Computed values

[PBEsol] Pb monomer on Cu(111) (remark: the same calculation in r2SCAN+rVV10 missed its lab check on barriers): hopping diffusion barrier in the easiest direction = 0.041 eV
[r2SCAN+rVV10] a single Hf adatom on W(211) (remark: this method missed its lab check on barriers; the program warned about an electronic state; the slab's magnetism may be an artefact): hopping diffusion barrier in the easiest direction = 0.607 eV, hopping diffusion barrier in the second easiest direction = 2.920 eV, barrier for exchange with a surface atom = 2.342 eV
[rev-vdW-DF2] a single Mg adatom on diamond(111), with one H on each top C atom (remark: the same calculation in r2SCAN+rVV10 missed its lab check on barriers; a barrier under about 0.01 eV isn't resolved): hopping diffusion barrier in the easiest direction = 0.000 eV
[HSE06//r2SCAN+rVV10] isolated Ti atom on a single WSe2 layer (remark: the same calculation in r2SCAN+rVV10 missed its lab check on barriers): hopping diffusion barrier in the easiest direction = 0.208 eV
[rev-vdW-DF2] single Ir adatom on monolayer WS2 under 3% of biaxial tension (remark: the same calculation in r2SCAN+rVV10 missed its lab check on barriers): hopping diffusion barrier in the easiest direction = 1.216 eV
[PBEsol] Pt monomer on Os(0001) (remark: the same calculation in r2SCAN+rVV10 missed its lab check on barriers): hopping diffusion barrier in the easiest direction = 0.358 eV
[RPBE] single Si adatom on uncoated TiC(100) (remark: the same calculation in r2SCAN+rVV10 missed its lab check on barriers): hopping diffusion barrier in the easiest direction = 0.184 eV
[rev-vdW-DF2] single S atom adsorbed on monolayer 1T-PtS2 (remark: the same calculation in r2SCAN+rVV10 missed its lab check on barriers): hopping diffusion barrier in the easiest direction = 1.287 eV
[RPBE] a single P adatom on Re(0001) (remark: the same calculation in r2SCAN+rVV10 missed its lab check on barriers): hopping diffusion barrier in the easiest direction = 0.198 eV
[r2SCAN+rVV10] Ag monomer on Al(100) (remark: this method missed its lab check on barriers): hopping diffusion barrier in the easiest direction = 0.651 eV, barrier for exchange with a surface atom = 0.497 eV
[RPBE] a single Co adatom on one layer of pseudomorphic Pt on Ir(111) (remark: not checked against measurements; the added element's arrangement is assumed): hopping diffusion barrier in the easiest direction = 0.116 eV
[r2SCAN+rVV10] a single Y adatom on Ta(110) (remark: this method missed its lab check on barriers): hopping diffusion barrier in the easiest direction = 0.086 eV